adsorbate-free Ru(0001), C atom (bonded to O and W, and to 2 Ru of the surface) of intact adsorbed W(CO)6, coverage 0.99 per nm² | r2SCAN+rVV10 (remark: at best metastable, as a reacted form is lower) | C-O bond distance 1.21 Å | C-W bond distance 2.14 Å | shortest C–Ru bond length to the surface 1.99 Å | longest adsorbate–surface C–Ru bond 2.60 Å | perpendicular height above the outermost heavy atom of the adsorbate-free substrate 1.8 Å
alpha-quartz O2Si, pair made of a magnesium-for-silicon substitution and a carbon-for-oxygen substitution (Mg_Si–C_O), charge 0, C1 symmetry | r²SCAN (remark: the ground state's spin is unsure) | C-O bond distance at the defect site 1.366 Å | total spin moment m_spin 2 μB
hydroxylated monoclinic HfO2(-111) surface (2.3 terminal OH/nm², 2.3 bridging OH/nm²), C atom (bonded to O and 2 C, and to O of the surface) of intact adsorbed hexafluoroacetylacetone (enol), coverage 0.76 per nm² | r2SCAN+rVV10 (remark: at best metastable, as a reacted form is lower; a bond of the surface opens) | C-O bond distance 1.43 Å | shortest C-C bond distance 1.51 Å | longest C-C bond distance 1.56 Å | bond length between adsorbate C and surface O 1.38 Å | perpendicular height above the outermost heavy atom of the adsorbate-free substrate 0.8 Å
bare Mo(110), C atom (in CO; bonded to O, and to 3 Mo of the surface; one of 2 alike) of the adsorbed product of the step Co(C5H5)(CO)* → Co(C5H5)* + CO* (earlier: CoCp(CO)2 dissociates at its bond to CO), coverage 0.89 per nm² | r2SCAN+rVV10 (remark: the product may have lower forms) | C-O bond distance 1.27 Å | shortest C–Mo bond length to the surface 1.96 Å | longest adsorbate–surface C–Mo bond 2.33 Å | perpendicular height above the outermost heavy atom of the adsorbate-free substrate 1.4 Å
clean NiSi(010) surface (indexed in Pnma with b as the shortest axis), C atom (in C5MoO5; bonded to O and Mo; one of 5 alike) of reacted Mo(CO)6 (split into C5MoO5 (on Ni and Si) and CO (on Ni)), coverage 0.89 per nm² | r2SCAN+rVV10 (remark: the thin slab distorts; the surface is metastable, as it has a lower form; other products may be lower) | C-O bond distance 1.15 Å | C-Mo bond distance 2.05 Å | perpendicular height above the outermost heavy atom of the adsorbate-free substrate 2.7 Å